4H-carborundum in No. 186, nitrogen interstitial paired with arsenic at the silicon position, 4H polytype, charge +1, spin 1/2, on the quasi-cubic site of Si, about C1 symmetry, nucleus: C with 4 Si at 1.85 to 1.90 Å, 2.76 Å from the atom with the most spin; PBEsol on HSE06 geometries; isotropic ¹³C hyperfine coupling a: 14.8 MHz; axial ¹³C hyperfine coupling b (A∥ = a + 2b): 2.78 MHz; net spin on the atom (in its Voronoi cell): 0.027 electrons